ordered Cs0.375Rb0.5K0.125Cl (space group R-3m)
functional: r²SCAN+rVV10
occupation n_5p per Cs atom: 6.0
cesium 5p band centre (filled states only, valence band top at zero): -5.74 eV
occupation n_4p per Rb atom: 6.0
rubidium 4p band centre (filled states only, valence band top at zero): -8.18 eV
occupation n_3p per K atom: 6.0
potassium 3p band centre (filled states only, valence band top at zero): -11.27 eV

Ba2Ir4GaGe4 (space group Cmcm)
functional: DFT-r2SCAN
occupation n_4p per Ga atom: 2.1
centre of gravity of the occupied Ga 4p states with respect to the Fermi energy: -3.21 eV
occupation n_4s per Ge atom: 1.5
centre of gravity of the occupied Ge 4s states with respect to the Fermi energy: -8.91 eV
occupation n_4p per Ge atom: 2.9
centre of gravity of the occupied Ge 4p states with respect to the Fermi energy: -3.46 eV

Cs3NaCr2Br9 (space group P-3m1)
functional: r²SCAN+U+rVV10
occupation n_5p per Cs atom: 6.0
cesium 5p band centre (filled states only, valence band top at zero): -7.66 eV
occupation n_3d per Cr atom: 4.6
chromium 3d band centre (filled states only, valence band top at zero): -2.79 eV
occupation n_4p per Br atom: 5.6
bromine 4p band centre (filled states only, valence band top at zero): -2.63 eV

C16H16ClNO2S2 (space group Pc)
functional: r²SCAN+rVV10
occupation n_2p per N atom: 3.1
nitrogen 2p band centre (filled states only, valence band top at zero): -5.23 eV
occupation n_3p per S atom: 4.1
sulfur 3p band centre (filled states only, valence band top at zero): -2.08 eV
occupation n_3p per Cl atom: 5.0
chlorine 3p band centre (filled states only, valence band top at zero): -3.81 eV

RuIr2Te6 (space group C2/m)
functional: DFT-r2SCAN
occupation n_5p per Te atom: 4.0
centre of gravity of the occupied Te 5p states with respect to the Fermi energy: -3.82 eV

Sr4MnAs4 (space group P42/nmc)
functional: r²SCAN+rVV10
occupation n_3d per Mn atom: 5.6
centre of gravity of the occupied Mn 3d states with respect to the Fermi energy: -2.84 eV
occupation n_4s per As atom: 1.8
centre of gravity of the occupied As 4s states with respect to the Fermi energy: -9.78 eV
occupation n_4p per As atom: 4.6
centre of gravity of the occupied As 4p states with respect to the Fermi energy: -1.55 eV

Li2CaOsO6 (space group P21/c)
functional: DFT-r2SCAN
occupation n_5d per Os atom: 4.6
osmium 5d band centre (filled states only, valence band top at zero): -5.54 eV
occupation n_2p per O atom: 4.9
oxygen 2p band centre (filled states only, valence band top at zero): -2.08 eV

Ba3Sn2N2 (space group P21/m)
functional: r²SCAN+rVV10
occupation n_2p per N atom: 4.5
centre of gravity of the occupied N 2p states with respect to the Fermi energy: -1.88 eV

Cs4H2BrCl (space group P2/m)
functional: r²SCAN+rVV10
occupation n_3p per Cl atom: 5.8
chlorine 3p band centre (filled states only, valence band top at zero): -2.38 eV

Mn2RuZnN (space group P4/mmm)
functional: DFT-r2SCAN
occupation n_2p per N atom: 4.2
centre of gravity of the occupied N 2p states with respect to the Fermi energy: -6.81 eV

BaCu6As4 (space group I4/mmm)
functional: DFT-r2SCAN
occupation n_5p per Ba atom: 6.0
centre of gravity of the occupied Ba 5p states with respect to the Fermi energy: -13.68 eV
occupation n_3d per Cu atom: 9.7
centre of gravity of the occupied Cu 3d states with respect to the Fermi energy: -3.09 eV
occupation n_4s per As atom: 1.7
centre of gravity of the occupied As 4s states with respect to the Fermi energy: -11.36 eV

Co2Ni3 (space group R-3m)
functional: DFT-r2SCAN
occupation n_3d per Co atom: 7.7
centre of gravity of the occupied Co 3d states with respect to the Fermi energy: -2.93 eV
occupation n_3d per Ni atom: 8.8
centre of gravity of the occupied Ni 3d states with respect to the Fermi energy: -2.39 eV

Ti6SnBi2 (space group P-62m)
functional: DFT-r2SCAN
occupation n_6s per Bi atom: 1.6
centre of gravity of the occupied Bi 6s states with respect to the Fermi energy: -12.14 eV
occupation n_6p per Bi atom: 3.8
centre of gravity of the occupied Bi 6p states with respect to the Fermi energy: -3.85 eV

KLaPdO3 (space group C2/m)
functional: DFT-r2SCAN
occupation n_4d per Pd atom: 8.5
palladium 4d band centre (filled states only, valence band top at zero): -2.52 eV
occupation n_2p per O atom: 4.9
oxygen 2p band centre (filled states only, valence band top at zero): -2.81 eV

TaVRuAl (space group F-43m)
functional: DFT-r2SCAN
occupation n_5d per Ta atom: 3.9
centre of gravity of the occupied Ta 5d states with respect to the Fermi energy: -2.98 eV
occupation n_3d per V atom: 3.9
centre of gravity of the occupied V 3d states with respect to the Fermi energy: -2.04 eV
occupation n_4d per Ru atom: 7.4
centre of gravity of the occupied Ru 4d states with respect to the Fermi energy: -3.07 eV

Y2Rh2Ga (space group Immm)
functional: DFT-r2SCAN
occupation n_4p per Ga atom: 2.2
centre of gravity of the occupied Ga 4p states with respect to the Fermi energy: -3.01 eV